According to HSE06, the (110) surface plane of tetragonal Sc₅Co₄Ga (P4/mmm) (film 8.8 angstroms in thickness) has an electronic density of states near the Fermi level (within about 0.2 eV) of 0.344 states/eV per atom and a maximum atom-resolved spin moment of 1.633 μ_B. At the PBEsol level, a slab model of the (100) surface of ScRhPtIn (~11 Å thick, outermost In replaced by Ga) shows a vacuum work function of 4.0 eV.